Computed values

Rb2LiMoF6 in #225, same cell size and shape as K2LiMoF6
functional: r2SCAN meta-GGA
magnetic moment: 0.30 μB per atom

InGaAl3P5 in #44, biaxially strained by +0.5% in the (001) plane
functional: r2SCAN meta-GGA
volume: 21.6 Å³ per atom

Cs2Li2SeTe in #99
functional: r2SCAN meta-GGA
volume: 32.2 Å³ per atom

B5N2P2As in #8
functional: SevenNet-l3i5 (machine-learned potential)
remark: doubtful: it relaxed to a cell whose proportions differ from the given one's by over 8%
volume: 9.2 Å³ per atom